First-principles data

tetragonal Sr-Zn-In-Al compound SrZn$_2$InAl (I4mm) by r²SCAN -> average atomic basin volume of strontium from Bader analysis 20.1 Å^3, average atomic basin volume of zinc from Bader analysis 22.3 Å^3, average atomic basin volume of indium from Bader analysis 30.1 Å^3, average atomic basin volume of aluminum from Bader analysis 17.9 Å^3
YInGa2 (P4/mmm) by r²SCAN -> average atomic basin volume of yttrium from Bader analysis 15.9 Å^3, average atomic basin volume of indium from Bader analysis 23.8 Å^3, average atomic basin volume of gallium from Bader analysis 22.1 Å^3
hexagonal Cs$_2$W$_3$O$_9$(TeO$_3$) (P6$_3$) by r²SCAN -> average atomic basin volume of cesium from Bader analysis 35.9 Å^3, average atomic basin volume of tungsten from Bader analysis 8.9 Å^3, average atomic basin volume of tellurium from Bader analysis 17.3 Å^3, average atomic basin volume of oxygen from Bader analysis 14.8 Å^3
orthorhombic Y-Pt compound Y$_5$Pt$_6$ (Cmmm) by r²SCAN -> average atomic basin volume of yttrium from Bader analysis 15.0 Å^3, average atomic basin volume of platinum from Bader analysis 27.6 Å^3
Mn3AsN (I4/mcm) by r²SCAN -> average atomic basin volume of manganese from Bader analysis 11.2 Å^3, average atomic basin volume of arsenic from Bader analysis 23.4 Å^3, average atomic basin volume of nitrogen from Bader analysis 11.4 Å^3
orthorhombic W-Ni-Ir compound WNi$_6$Ir (Fmmm) by r²SCAN -> average atomic basin volume of tungsten from Bader analysis 13.0 Å^3, average atomic basin volume of nickel from Bader analysis 10.6 Å^3, average atomic basin volume of iridium from Bader analysis 15.9 Å^3
HgIn$_2$S$_4$ thiospinel by r²SCAN -> average atomic basin volume of mercury from Bader analysis 25.8 Å^3, average atomic basin volume of indium from Bader analysis 15.2 Å^3, average atomic basin volume of sulfur from Bader analysis 26.9 Å^3
orthorhombic bismuth zirconium sulfide (Bi$_2$ZrS$_5$) (Cmcm) by r²SCAN+rVV10 -> average atomic basin volume of bismuth from Bader analysis 22.2 Å^3, average atomic basin volume of zirconium from Bader analysis 13.3 Å^3, average atomic basin volume of sulfur from Bader analysis 31.7 Å^3
triclinic C$_{21}$H$_{18}$O (P-1) by r²SCAN+rVV10 -> average atomic basin volume of carbon from Bader analysis 10.5 Å^3, average atomic basin volume of hydrogen from Bader analysis 6.4 Å^3, average atomic basin volume of oxygen from Bader analysis 18.1 Å^3
LiMg4Os2H13 (P63/mmc) by r²SCAN -> average atomic basin volume of lithium from Bader analysis 3.8 Å^3, average atomic basin volume of magnesium from Bader analysis 5.7 Å^3, average atomic basin volume of osmium from Bader analysis 20.4 Å^3, average atomic basin volume of hydrogen from Bader analysis 8.3 Å^3
Ta$_2$AlC MAX phase by r²SCAN -> average atomic basin volume of tantalum from Bader analysis 15.0 Å^3, average atomic basin volume of aluminum from Bader analysis 16.2 Å^3, average atomic basin volume of carbon from Bader analysis 10.8 Å^3
cubic V-Ni-Ru-Ga compound VNiRuGa (F-43m) by r²SCAN -> average atomic basin volume of vanadium from Bader analysis 9.6 Å^3, average atomic basin volume of nickel from Bader analysis 12.3 Å^3, average atomic basin volume of ruthenium from Bader analysis 17.5 Å^3, average atomic basin volume of gallium from Bader analysis 11.9 Å^3
tetragonal Nd-Cu-Al compound NdCuAl$_3$ (I4mm) by r²SCAN -> average atomic basin volume of neodymium from Bader analysis 20.8 Å^3, average atomic basin volume of copper from Bader analysis 25.9 Å^3, average atomic basin volume of aluminum from Bader analysis 15.9 Å^3
rhombohedral rubidium lithium arsenide (Rb$_3$Li$_3$As$_2$) (R-3m) by r²SCAN+rVV10 -> average atomic basin volume of rubidium from Bader analysis 31.8 Å^3, average atomic basin volume of lithium from Bader analysis 4.7 Å^3, average atomic basin volume of arsenic from Bader analysis 67.0 Å^3
rhombohedral lithium platinum germanide (Li$_3$Pt$_2$Ge$_2$) (R-3m) by r²SCAN -> average atomic basin volume of lithium from Bader analysis 3.5 Å^3, average atomic basin volume of platinum from Bader analysis 27.6 Å^3, average atomic basin volume of germanium from Bader analysis 19.4 Å^3
monoclinic Sr-Pd-Al compound Sr$_3$Pd$_2$Al (P2$_1$/c) by r²SCAN -> average atomic basin volume of strontium from Bader analysis 22.9 Å^3, average atomic basin volume of palladium from Bader analysis 43.2 Å^3, average atomic basin volume of aluminum from Bader analysis 17.5 Å^3